Compound & Symmetry & System & Theory & Remark & Result \\
\hline
zinc-blende InP & F-43m & Fe substituting for In, 1 in 16 & r²SCAN & - & lattice constant a 5.875 Å; mean distance from the doped site to its 4 nearest neighbours 2.369 Å; change in volume per atom -1.627 % \\
BaSr$_{2}$Zn(110) surface & P4mm & 11.4 Å film & GGA-PBEsol & doubtful & density of states within about 0.2 eV of the Fermi level 1.270 states/eV per atom \\
Fr$_{5}$HF$_{4}$ & I4/m & neutral fluorine vacancy, 30-atom cell, from the pure elements & HSE06 & - & formation energy 5.82 eV \\
BiAsS3 & Pnma & - & HISS & doubtful & hole mass (harmonic mean over directions) 0.829 m_e \\
Zr$_{2}$TiCu(110) surface & P4/mmm & 6.5 Å film & GGA-PBEsol & - & surface energy 1.84 J/m² \\
RbKLiAs & P2$_{1}$/m & - & HSEsol & doubtful & hole mass (harmonic mean over directions) 3.584 m_e \\
CsKTi$_{2}$O$_{12}$I$_{2}$ & C2 & - & r²SCAN & - & energy of mixing from CsTiO6I and KTiO6I in the P312 structure 10.59 meV/atom \\
Sn2Ge4Te5S & Pm & - & GGA-PBEsol & - & formation energy -0.13 eV per atom \\
KNa2P & Fm-3m & (110) surface, 10.1 Å film & LAK & doubtful: it includes the strain energy of another functional's geometry & surface energy 0.40 J/m² \\
La2Pd4BiSb3 & P-4m2 & - & HSE06 & - & density of states within about 0.4 eV of the Fermi level 0.330 states/eV per atom \\
zinc diarsenide (ZnAs$_{2}$) & P4$_{3}$2$_{1}$2 & (001) surface, 9.7 Å film & r²SCAN & - & ionization energy 4.92 eV \\
SnGe$_{2}$(001) surface & C2/m & 8.2 Å film, hydrogen-capped & r²SCAN & - & electron affinity 3.76 eV \\